Calculated properties

formula & symmetry & functional & volume [Å³/atom] \\
\hline
cubic Laves phase lanthanum dialuminide & - & PET-MAD-S 1.6 (machine-learned potential) & 23 \\
Ga$_2$Ge$_2$Te$_5$ & P$\bar{3}$m1, #164 & r2SCAN+rVV10 & 27 \\